Calculated properties

hybrid DFT (HSE06) gives the (110) surface of Al2SiTe in I-42d (6.3 Å film) a mean distance to the nearest neighbour of 2.486 Å, a distance between the film's outermost nuclei of 5.096 Å and a shortest distance between two atoms of 2.385 Å.
DFT-PBEsol predicts that a selenium substitutional on iodine in monoclinic H6AlO4I in C2/c (on 1 of 4 sublattice sites) has a substitution energy of 2.53 eV.
MS-PBEl predicts that a copper substitutional on gallium in tetragonal Y2GaSi2 in P4/mbm (on 1 of 6 sublattice sites) has a density of states within about 0.4 eV of the Fermi level of 0.346 states/eV per atom.
vdW-DF3-opt1 gives an arsenic substitutional on sulfur (site 3 of 5) in trigonal Mo4S5Se2Te in P3m1 (on 1 of 15 sublattice sites) a theoretical gap between filled and empty levels of 0.000 eV.
hybrid DFT (HSE06) predicts that orthorhombic Ti3NSe in Cmcm has a density of states within about 0.2 eV of the Fermi level of 0.460 states/eV per atom.
DD-r²SCANH gives MgBeSi2P4 in I-4 a theoretical widest gap near the Fermi level of 2.121 eV and a theoretical gap between filled and empty levels of 2.121 eV.
PBEsol+D3(BJ) predicts that monoclinic MgInAlO4 in Cm has a theoretical widest gap near the Fermi level of 2.374 eV and a theoretical gap between filled and empty levels of 2.374 eV.
hybrid DFT (HSE06) gives a beryllium substitutional on germanium in rutile GeO2 in P42/mnm (on 1 of 8 sublattice sites) (remark: doubtful: it includes the strain energy of another functional's geometry) a substitution energy of 4.42 eV.